Crystal, Symmetry, System, Method, Calculated smallest direct gap [eV], lab value
tetragonal ordered Zn0.25Cd0.75Se, #121, "atomically thin sheet, 3 layers", rVV10, 1.003, -
cubic plumbous chloride(110), #225, 9.8 Å film, HSE06, 4.841, "bulk PbCl2 (orthorhombic, Pnma): band gap 4.88 eV (298 K)"
trigonal Al3PAs2(11-20), #156, 9.9 Å film, HSE03, 1.487, -
Na2BrCl, P4/mmm, "(110) surface, 11.5 Å film", PBE+D3, 4.674, -